Computed values

Q: What does DFT-LDA give for a (100) surface slab of NiGe (thickness ≈ 8 Å)?
A: The density of states within about 0.2 eV of the Fermi level is 0.565 states/eV per atom.

Q: What does DFT-LDA give for a (10-10)-oriented surface of NiAs-type NiBi (P6<sub>3</sub>/mmc) (3.6 Å thick film)?
A: The density of states within about 0.2 eV of the Fermi level is 1.373 states/eV per atom.

Task: estimate the WC result for Fe (Fm-3m) (remark: doubtful).
Answer: density of states within about 0.2 eV of the Fermi level 1.651 states/eV per atom and mean Fermi velocity 3.687 10⁵ m/s

Q: What does r²SCAN+rVV10 give for the (010) surface of PtNiGe2 (P21/m) (7.3 Å film)?
A: The density of states within about 0.2 eV of the Fermi level is 0.497 states/eV per atom.

Q: What does GGA-PBEsol give for the (001) surface of Ni3Al4 (C2/m) (4.5 Å film)?
A: The density of states within about 0.2 eV of the Fermi level is 0.607 states/eV per atom.

Q: What does GGA-PBEsol give for a (001) film of NiCu4 (about 11 Å thick ({311} on the underlying cubic axes), with Al for the outermost Cu)?
A: The density of states within about 0.2 eV of the Fermi level is 0.448 states/eV per atom.

Task: estimate the GGA-PBEsol result for a (111)-oriented surface of L12 Fe<sub>3</sub>Ni (6.0 Å thick film).
Answer: density of states within about 0.2 eV of the Fermi level 1.160 states/eV per atom, spin polarisation near the Fermi level -52.02 % and largest spin moment on one atom 2.659 μB

Q: What does DFT-LDA give for a (11-20)-oriented surface of rhombohedral Sb (R-3m) (8.8 Å thick film)?
A: The density of states within about 0.2 eV of the Fermi level is 0.227 states/eV per atom.

Task: estimate the GGA-PBEsol result for a (111) surface slab of LaAc<sub>3</sub> (~9 Å thick, outermost Ac replaced by Y).
Answer: density of states within about 0.2 eV of the Fermi level 2.142 states/eV per atom

Q: What does DFT-LDA give for a (10-11)-oriented surface of PdCo<sub>2</sub>Si<sub>6</sub> (P-3m1) (12.4 Å thick film)?
A: The density of states within about 0.2 eV of the Fermi level is 0.352 states/eV per atom.

Q: What does GGA-PBE give for a (101)-oriented surface of CoNiSi<sub>4</sub> (P4/mmm) (12.3 Å thick film) (remark: doubtful: the k-mesh, or the interpolation on it, may be too coarse)?
A: The density of states within about 0.2 eV of the Fermi level is 0.264 states/eV per atom.

Task: estimate the GGA-PBE result for Ni<sub>3</sub>Te<sub>2</sub> (P2<sub>1</sub>/m).
Answer: density of states within about 0.2 eV of the Fermi level 0.850 states/eV per atom

Task: estimate the GGA-PBEsol result for a (111)-oriented surface of beta1-Ni<sub>3</sub>Si (8.0 Å thick film).
Answer: density of states within about 0.2 eV of the Fermi level 1.002 states/eV per atom

Q: What does optB88-vdW give for a (11-20)-oriented surface of CoAg (P-6m2) (6.6 Å thick film)?
A: The density of states within about 0.2 eV of the Fermi level is 1.059 states/eV per atom, the spin polarisation near the Fermi level is -76.95 % and the largest spin moment on one atom is 1.725 μB.

Task: estimate the GGA-PBE result for a (110)-oriented surface of Mg<sub>2</sub>PdZn (P4/mmm) (6.8 Å thick film).
Answer: density of states within about 0.2 eV of the Fermi level 0.335 states/eV per atom

Q: What does GGA-PBE give for a (110)-oriented surface of Ti<sub>2</sub>CoAl<sub>3</sub> (P4mm) (6.1 Å thick film)?
A: The density of states within about 0.2 eV of the Fermi level is 1.042 states/eV per atom.

Q: What does rev-vdW-DF2 give for a sheet of Hf2SSe2Te (Pm) (2 layers) (remark: doubtful)?
A: The density of states within about 0.2 eV of the Fermi level is 0.091 states/eV per atom.

Task: estimate the DFT-LDA result for a (110)-oriented surface of CrTiN<sub>2</sub> (P4/mmm) (8.3 Å thick film).
Answer: density of states within about 0.2 eV of the Fermi level 0.557 states/eV per atom, spin polarisation near the Fermi level 33.78 % and largest spin moment on one atom 2.429 μB

Task: estimate the r²SCAN result for In<sub>2</sub>AlNSb<sub>2</sub> (I-4m2).
Answer: density of states within about 0.2 eV of the Fermi level 0.266 states/eV per atom

Q: What does WC give for a (110)-oriented surface of PtPdCo<sub>2</sub> (Pmmm) (8.7 Å thick film)?
A: The density of states within about 0.2 eV of the Fermi level is 1.280 states/eV per atom, the spin polarisation near the Fermi level is -71.14 % and the largest spin moment on one atom is 1.997 μB.

Task: estimate the PBE+D4 result for a (11-20)-oriented surface of Al<sub>2</sub>CS (R-3m) (4.8 Å thick film).
Answer: density of states within about 0.2 eV of the Fermi level 0.258 states/eV per atom

Task: estimate the GGA-PBE result for a (100)-oriented surface of ε-Ti<sub>2</sub>N (P4<sub>2</sub>/mnm) (7.4 Å thick film).
Answer: density of states within about 0.2 eV of the Fermi level 1.156 states/eV per atom

Q: What does rev-vdW-DF2 give for the (10-10) surface of ZrN (P63/mmc) (11.0 Å film)?
A: The density of states within about 0.2 eV of the Fermi level is 0.368 states/eV per atom.

Task: estimate the r²SCAN result for a (100)-oriented surface of CoPdNiSi<sub>6</sub> (Imm2) (7.7 Å thick film) (remark: doubtful).
Answer: density of states within about 0.2 eV of the Fermi level 0.203 states/eV per atom